Q: What does OFR2 give for MnNi3Al2 in P4/mmm (remark: doubtful: it includes the strain energy of another functional's geometry)?
A: The enthalpy of formation is -0.48 eV/atom.

Task: estimate the DFT (PBEsol) result for NaKRbAs in #186.
Answer: enthalpy of formation -0.34 eV/atom

Task: estimate the RPA@r²SCAN result for Ni3P2 in P-4m2.
Answer: enthalpy of formation -0.30 eV/atom

Task: estimate the DFT (r2SCAN) result for CaLa2TiO6 in R-3 (on the lattice of CaLa2ZrO6).
Answer: median optical transition energy 7.643 eV